First-principles data

| crystal | symmetry | system | theory | remark | result |
|---|---|---|---|---|---|
| Na on W's site in free-standing monolayer 2H-WS2 | - | - | HSE06 | a charge is only barely stable; such values missed their lab check | (-/2-) thermodynamic transition level above the valence band edge 2.30 eV; (-/2-) thermodynamic transition level below the conduction band edge 0.06 eV; ε(-1/-2) vs. vacuum -3.81 eV |
| gas-phase reaction Sb(NMe2)3 + NH3 → Sb(NH2)(NMe2)2 + HNMe2 | - | - | ωB97M(2)//PBE0-D3(BJ) | not checked against measurements | ΔH_298K for the reaction 7.7 kJ/mol |
| beta-gallium oxide | - | Sb_Ga center, octahedral Ga site, neutral, 1e20 defects/cm³, averaged over directions | HSE06 (partly with r2SCAN force constants) + T-matrix and Boltzmann transport | the same calculation in r2SCAN missed its lab check | lattice thermal conductivity at 300 K with a boundary scattering length of 20 nm 4.85 W/m·K; lattice thermal conductivity at 300 K with a boundary scattering length of 100 nm 7.18 W/m·K; lattice thermal conductivity at 300 K with a boundary scattering length of 1000 nm 10.3 W/m·K |
| platinum silicide | Pnma, no. 62 | substitutional N (N_Pt) in the off-centre configuration | RPBE + defect scattering theory | not checked against measurements; the crystal distorts easily, so it may depend on the cell | Δρ_0,avg/c in the dilute limit 41.9 μΩ cm per at.% |
| HfO2 on InGa3Zn2O8 (both amorphous) | - | Zn atom (bonded to 3 O at 1.88 to 2.00 Å; 3.6 Å into the amorphous InGa3Zn2O8 from the interface) in a stack | PBEsol ΔSCF on HSE06 geometries | atoms' shifts narrowly missed their lab check; one small model of the interface | ΔBE(Zn 2p) vs. the amorphous InGa3Zn2O8 interior mean 0.01 eV; initial-state shift ΔE_B of the Zn 2p level relative to its mean in the interior of the amorphous InGa3Zn2O8 0.14 eV; screening contribution to the Zn 2p binding energy shift relative to the average in the amorphous InGa3Zn2O8 interior -0.13 eV |
| ZB Ga0.75Sc0.25N containing 16.7% boron (cation basis) | - | stress-free, one quasi-random Ga28Sc12B8N48 cell | r2SCAN+rVV10 | not checked against measurements | cell length a 4.469 Å |
| non-crystalline SiO2 with 4.1 surface OH groups per square nanometer | - | methoxo(methyl)bis(methylcyclopentadienyl)hafnium adsorbed on a full inhibitor layer of (dimethylamino)trimethylsilane (bound by SiMe3(NMe2) + H* → SiC3H9* + C2H7N; 2.8 per nm²), less one molecule per cell,, 1.45 nm² cell | transition-state theory on optB88-vdW//r2SCAN+rVV10 | not checked against measurements; one patch of a glass that a learned potential made; the slab has a lower form; with estimated vibrations | k_B T² d ln k_des/dT for molecular desorption at 250 °C 1.15 eV; log10 of the rate constant for non-dissociative desorption in s⁻¹ at 150 °C 5.0; log10 of the rate constant for non-dissociative desorption in s⁻¹ at 250 °C 7.7; log10 of the rate constant for non-dissociative desorption in s⁻¹ at 350 °C 9.4 |
| the gas-phase ligand exchange Si(OCH3)4 + SiH2Cl2 → SiCl(OCH3)3 + SiH2ClOCH3 | - | - | r2SCAN-D4//ωB97X-D3(BJ) | not checked against measurements | 298 K reaction enthalpy -5.0 kJ/mol |
| gas-phase pre-insertion complex of CuI and SiH2 leading to Cu(SiH2I) | - | singlet | PW6B95-D3(BJ)//ωB97X-D3(BJ) | not checked against measurements | H(298 K) − ΣH(free reactants, 298 K) -170.7 kJ/mol |
| reaction Sc(CH3CH(CH2)CH3)Cl2* → Sc(CH3C(CH2)CH3)Cl2* + H* on Al/Sc-terminated Al3Sc(111) | - | - | r2SCAN+rVV10//rev-vdW-DF2 | the same calculation in rev-vdW-DF2 missed its lab check; the barrier may be too low, as DFT didn't follow the whole path | E_a from the adsorbed reactant 0.58 eV |
| unsupported 6-cation-layer (100) slab cleaved from ferroelectric o-ZrO2 (Pca21) | - | polar axis c, 1×2 cell, bare, doped with 1 Sr for Zr and 1 O vacancy per 51 Å² cell, dopants in the second cation layer | r2SCAN+rVV10 | this method missed its lab check; includes a move of the O vacancy to the surface; the doped film is only metastable with the dopants in the middle | segregation energy from the film's middle (negative if favorable) -0.649 eV per Sr |
| diamond (carbon) | - | W_C center, neutral, 2 unpaired electrons, 1e20 defects/cm³ | HSE06 (partly with r2SCAN force constants) + T-matrix and Boltzmann transport | the same calculation in r2SCAN missed its lab check; leaves out scattering by the defect's spin or reorientation; from a small supercell, whose images affect the defect strongly | lattice thermal conductivity at 300 K with a boundary scattering length of 20 nm 62.0 W/m·K; lattice thermal conductivity at 300 K with a boundary scattering length of 100 nm 163 W/m·K; lattice thermal conductivity at 300 K with a boundary scattering length of 1000 nm 297 W/m·K |
| clean Ru(0001) | - | reaction HfCp(NMe2)3 → C11H22HfN3* + H* (by C-H scission; HfCp(NMe2)3 = (cyclopentadienyl)tris(dimethylamido)hafnium) at a full inhibitor layer of benzenethiol (bound by PhSH → C6H5* + S* + ½ H2; 1.9 per nm²), less one molecule per cell,, 1.57 nm² cell | rev-vdW-DF2//r2SCAN+rVV10 | not checked against measurements | E_TS relative to the separated reactants -1.06 eV; activation energy from the adsorbed state 0.76 eV; shift of the transition-state energy by the inhibitor, inhibited less uninhibited surface, each at its best site 1.27 eV; reaction energy to the adsorbed products, relative to the separated reactants -1.81 eV |
| amorphous In-Ga-Zn oxide (In:Ga:Zn = 1:1:4) | - | O atom (neighbours Ga at 1.85 Å (which has 3 O), Ga at 1.90 Å (4 O), In at 2.14 Å (5 O); 2.93 Å from the defect) at an O vacancy holding one H (charge -1; as H on metal; the missing O was bonded to 1 Ga and 3 Zn; nearest metals Ga at 1.7 Å, Zn at 2.0 Å, Zn at 2.5 Å, Zn at 2.6 Å and Zn at 3.3 Å) | HSE06 ΔSCF on r2SCAN geometries | not checked against measurements; a learned potential made the glass; it may ionize in a larger cell; metals trap two of the electrons, and in HSE06 such forms are almost never as stable as charge +1; includes a lasting rearrangement of the glass; without the cell's charged background, about 0.2 eV higher per unit of positive charge | O 1s core-level binding energy shift relative to the O average in the defect-free film -0.21 eV |
| Ga-Zn-O in the amorphous phase (Ga:Zn at. ratio 1:5) | - | O atom (bonded to 3 Zn; to 4 Zn without the defect; 2.98 Å from the defect) at an O vacancy (charge +2; the missing O was bonded to 1 Ga and 2 Zn; nearest metals Zn at 2.0 Å, Ga at 2.0 Å, Zn at 2.5 Å, Zn at 3.2 Å and Ga at 3.2 Å) | r²SCAN | not checked against measurements; a learned potential made the glass; without the cell's charged background, about 0.2 eV higher per unit of positive charge; with the core hole its sign may differ | initial-state contribution to the O 1s binding energy shift from the average over O atoms in the defect-free film -0.19 eV; initial-state O 1s core-level shift (CLS) from the same atom's binding energy in the pristine structure 0.10 eV |
| (110) boundary between ferroelectric domains with polarizations 180° apart in tetragonal BaTiO3 | - | at -1% biaxial strain across the polar axis | r2SCAN+rVV10 | this method missed its lab check | domain wall width 2ξ from a tanh fit 3.1 Å |
| a-In–Ga–Zn–O with cation ratio In:Ga:Zn = 1:3:6 | - | O atom (neighbours Zn at 2.01 Å (which has 4 O), Ga at 2.06 Å (5 O), Zn at 2.16 Å (5 O), In at 2.21 Å (6 O)), defect-free, quenched sample 4, 1 eV broadening, energy scale calibrated to ZnO's measured peak | r2SCAN with half a core hole | such values missed their lab check; a learned potential made the glass | oxygen K-edge XAS onset (0.25 Mb cross-section threshold) 531.96 eV; intensity-weighted mean energy of the O K-edge absorption (528–548 eV) 538.43 eV; energy of the 1st of 3 peaks in the oxygen K-edge X-ray absorption spectrum 534.2 eV; O K-edge XAS peak position (peak 2 of 3) 536.9 eV; O K-edge absorption peak energy (3rd of 3 peaks) 539.9 eV |
| reaction AlH3(N(CH3)3)* → AlH2(N(CH3)3)* + H* on Al-terminated RuAl(100) precovered with 14.9 Al per nm² | - | 1.07 nm² cell | harmonic transition-state theory on rev-vdW-DF2 | this method missed its lab check on clean surfaces' barriers; the layer is metastable; may be too fast, as any rise to the separated fragments isn't counted | log10 of the reactive sticking probability at 300 °C 0.0 |
| gas-phase reaction [Mg(CF3)2]2 → 2 Mg(CF3)2 | - | - | ωB97M(2)//PBE0-D3(BJ) | not checked against measurements; a species has a lower, rearranged form | dissociation enthalpy at 298 K 191.7 kJ/mol |
| single gas-phase pair of neutral Ca and Y atoms | - | lowest electronic state found, spin-unrestricted | scalar-relativistic r2SCAN | - | N_α − N_β at R = 0.6 Å 3; N_α − N_β at R = 0.7 Å 3; N_α − N_β at R = 0.8 Å 3; N_α − N_β at R = 0.9 Å 3; N_α − N_β at R = 1 Å 3; N_α − N_β at R = 1.1 Å 5 |
| gaseous ZrCl2(OH) | - | name: dichloro(hydroxo)zirconium | ωB97M-V//ωB97X-D3(BJ) | - | Zr 4d AO contribution to the excess-electron MO (optimized anion) 57 %; Zr 5s AO contribution to the excess-electron MO (optimized anion) 38 %; RMS orbital radius of the additional electron in the relaxed negative ion 2.0 Å |
| nickel monoaluminide | Pm-3m, no. 221 | [001]-oriented step edge on the (110) face, unreconstructed, one layer high, from the vicinal (320) surface with terraces 10.1 Å wide, lowest-energy edge termination in PBEsol at midway chemical potentials, whose least coordinated atom is Al with 8 neighbours, with 0.5 more Al atoms per period than the crystal and its terraces would have, mean over the Ni atoms with 10 neighbours within 2.98 Å | GGA-PBEsol | - | z − z_bulk (z along the outward normal of the vicinal surface) -0.15 Å; mean signed deviation of bond lengths from their bulk values -2.0 %; centroid of the occupied d-projected DOS with respect to E_F -2.07 eV |
| clean Si(001)-2×1, strained by −3.0% in its plane | - | reaction 2 Bi (top layer) → Bi2(g) + a dimer vacancy (desorption of a group V dimer) at the two atoms of one dimer (bare Bi and bare Bi), 2.22 nm² cell | r2SCAN+rVV10 | not checked against measurements | net reaction energy to the desorbed, separated products 4.61 eV |
| clean Pt(111) | - | one impact of a neutral 6.8 eV Xe atom, incident at 30° from the normal, on a line that passes 1.34 Å from Pt at the top and 1.09 Å from Pt at the top, slab at 0 K, depths below the host's highest atom, negative above it | r2SCAN molecular dynamics | one trajectory, not a mean | potential energy gain after 122.4 fs 1.97 eV; potential energy gain after 152.4 fs 2.26 eV; potential energy gain after 210.3 fs 2.04 eV; potential energy gain after 267.3 fs 1.84 eV; potential energy gain after 296 fs 1.53 eV; potential energy gain after 353.5 fs 1.32 eV |